DFT results

α-cristobalite SiO2(101) slab bearing 4.9 single silanols (≡Si-OH) per square nanometer of surface, band of the O-H stretch of weakly hydrogen-bonded OH bonded to Si (the lower in wavenumber of 2 such; one mode per cell) at the reacting site before the step O-HfBr3* + H → O-HfBr2* + HBr (earlier: HfBr4 binds at O-H and loses Br as HBr), 1.6 nm² cell by r2SCAN+rVV10 (remark: such values missed their lab check in r2SCAN+rVV10; rough for a hydrogen-bonded group) => anharmonic wavenumber estimated from a Morse potential 3408 cm^-1
β-Si3N4(0001) with 6.0 NH2 and 6.0 NH per nm², band of the free N-H stretch of hydrogen-bonded NH2 bonded to Hf and Si (one mode per cell) at the reacting site before the step N-HfCl2(NH2)* + NH3 → N-HfCl(NH2)2* + HCl (earlier: HfCl4 binds at N-H and loses Cl as HCl, then NH3 replaces the grafted group's Cl with NH2, releasing HCl), 1.5 nm² cell by r2SCAN+rVV10 (remark: such values missed their lab check in r2SCAN+rVV10; rough for a hydrogen-bonded group) => anharmonic wavenumber estimated from a Morse potential 3287 cm^-1